DFT results

Rh$_{3}$IrPt$_{12}$ (space group P4/mmm) by r2SCAN -> N(E$_{F}$) including spin-orbit coupling 1.54 per eV per atom, E$_{coh}$ (SOC) 5.24 eV/atom
LiRu3O8 (space group P21/c) by r²SCAN shifted to the HSE06 gap -> calculated E$_{onset}$ − E$_{g}$ 0.14 eV, threshold energy for direct absorption of 10 per micrometer 1.74 eV, α$_{dir}$(589 nm) 36 per μm, limiting efficiency of a 0.5-micrometre-thick solar cell based on the direct absorption spectrum 27.6 %
SrYAu2 (space group P4/mmm) by r2SCAN -> cell volume per atom 25.3 A^3/atom
BaIrO$_{5}$ (space group P$\bar{1}$) by r2SCAN -> average Bader charge of Ba 1.70 e, average Bader charge of Ir 2.55 e, average Bader charge of O -0.85 e
NiCo2SiO4 (space group Cm) by r²SCAN+U -> hydrostatic pressure coefficient of the energy gap 4.3 meV/GPa, calculated slope of E$_{g}$ versus the natural logarithm of volume -0.51 eV, logarithmic volume derivative of the magnetic moment 0.08, bulk modulus (K) 119 GPa
RbUS$_{3}$ (space group Pm$\bar{3}$m) by r²SCAN+rVV10 -> cell volume per atom 27.9 A^3/atom
ScPdGa2 (space group Cmcm) by r2SCAN -> elastic constant C$_{11}$ 199 GPa, elastic constant C$_{12}$ 74.8 GPa, elastic constant C$_{13}$ 105 GPa, elastic constant C$_{22}$ 202 GPa, elastic constant C$_{23}$ 76.5 GPa, elastic constant C$_{33}$ 157 GPa
Cs3LaAc2Te6 (space group C2/m) by r²SCAN+rVV10 shifted to the HSE06 gap -> calculated E$_{onset}$ − E$_{g}$ 0.39 eV, threshold energy for direct absorption of 10 per micrometer 2.92 eV, α$_{dir}$(589 nm) 0.00 per μm, limiting efficiency of a 0.5-micrometre-thick solar cell based on the direct absorption spectrum 6.1 %
ScVZn$_{4}$ (space group F$\bar{4}$3m) by r2SCAN -> EFG V$_{zz}$ (Sc) 0.00 ×10²¹ V/m², EFG V$_{zz}$ (V) 0.00 ×10²¹ V/m², EFG V$_{zz}$ (Zn) 1.19 ×10²¹ V/m², EFG asymmetry parameter η at the Zn site 0.00, magnitude of the Zn quadrupole coupling constant 3.52 MHz, highest Zn NQR frequency 1.06 MHz
NaLiZn$_{3}$O$_{4}$ (space group Cm) by r2SCAN -> m$_{e}$* along b 0.30 mₑ, conduction-band effective mass normal to that direction 0.31 mₑ
Cd$_{2}$OS (space group Cm) by r²SCAN shifted to the HSE06 gap -> calculated E$_{onset}$ − E$_{g}$ 0.07 eV, threshold energy for direct absorption of 10 per micrometer 2.59 eV, α$_{dir}$(589 nm) 7.7 per μm, limiting efficiency of a 0.5-micrometre-thick solar cell based on the direct absorption spectrum 30.5 %
Au$_{2}$BiAs (space group R$\bar{3}$m) by r2SCAN -> EFG V$_{zz}$ (Bi) 4.18 ×10²¹ V/m², EFG asymmetry parameter η at the Bi site 0.00, magnitude of the Bi quadrupole coupling constant 42.7 MHz, highest Bi NQR frequency 7.11 MHz, EFG V$_{zz}$ (As) 1.61 ×10²¹ V/m², EFG asymmetry parameter η at the As site 0.00